compound & case & theory & remark & lower end of the band's harmonic frequency range [cm⁻¹] & upper end of the band's harmonic frequency range [cm⁻¹] \\
\hline
clean Si(111)-2×2 with adatoms & band of the umbrella of SiH3 bonded to Si (2 modes per cell) at the reacting site after the step Si2H6(g) → SiH3* + SiH3* (at an adatom and the nearest rest atom (bare Si and bare Si)), cell area 1.5 nm² & r²SCAN+rVV10 & the product may have lower forms & 846 & 865 \\
α-quartz SiO2(0001) with 9.7 geminal silanols per nm² & band of the O-H stretch of hydrogen-bonded OH bonded to Si (the higher in wavenumber of 2 such; 7 modes per cell), 1.4 nm² cell & r²SCAN+rVV10 & such values missed their lab check in r2SCAN+rVV10 & 3563 & 3583 \\